crystal & case & method & result \\
\hline
product complex for the gas-phase ligand-exchange reaction TaHCl$_{4}$ + AlH$_{3}$ → TaH$_{2}$Cl$_{3}$ + AlH$_{2}$Cl & singlet & ωB97X-D3(BJ) & entropy at 298 K and 1 bar relative to the separated reactants -149.0 J/(mol K); Ta-Al distance (additional bond between the two reactants) 2.74 Å; Ta-Al Mayer bond order (additional bond between the two reactants) 0.49; Ta-H distance (additional bond between the two reactants) 1.87 Å; Ta-H Mayer bond order (additional bond between the two reactants) 0.53; total Hirshfeld charge on the first reactant's atoms -0.09 e \\
reactant complex of the gas-phase oxidative addition Ru(chd)(CO)2 + H2S → RuH(chd)(SH)(CO)2 & singlet; chd: 1,3-cyclohexadiene & ωB97X-D3(BJ) & entropy at 298 K and 1 bar relative to the separated reactants -152.1 J/(mol K); total Hirshfeld charge on the first reactant's atoms -0.17 e \\